Computed values

Task: estimate the PBEsol result for LaCuSn [P63mc].
Answer: formation energy from the elements -0.6 eV per atom

Q: What does WC give for CsRbLi2BrCl3 [Cm] (remark: doubtful: it includes the strain energy of another functional's geometry)?
A: The mixing enthalpy with respect to Amm2 CsRbLi$_{2}$Br$_{4}$ and Amm2 CsRbLi$_{2}$Cl$_{4}$ is 7.798 meV/atom.

Task: estimate the r²SCAN result for CSnYZr [P-6m2, hexagonal].
Answer: room-temperature resistivity 27 micro-ohm cm

Task: estimate the LDA result for Cd2Zn2SSe3 [Amm2].
Answer: directional harmonic mean hole mass ⟨1/m$_{h}$*⟩⁻¹ 0.162 m_0

Task: estimate the HSE06+D3(BJ) result for S$_{4}$Te$_{2}$Ti$_{3}$ [P3m1, trigonal].
Answer: single-crystal elastic constant C33 66.27 GPa, single-crystal elastic constant C44 22.96 GPa and isotropic Poisson ratio (VRH) 0.208

Task: estimate the r²SCAN result for In3Ga2P3Sb2 [R3m] (+3% uniaxial strain along [1-100]).
Answer: mean atomic volume 27 Å^3/atom

Task: estimate the r2SCAN+D3(BJ) result for AsRhSe [P2$_{1}$3, cubic] (at a pressure of 20 GPa) (remark: without LO-TO splitting).
Answer: maximum zone-center phonon frequency (no LO-TO splitting) 333 cm^-1

Task: estimate the rSCAN result for Ag$_{3}$Ga [Pm-3m, cubic].
Answer: DOS within ~0.2 eV of E$_{F}$ 0.302 states/eV per atom and mean carrier speed at the Fermi energy 11.92 10⁵ m/s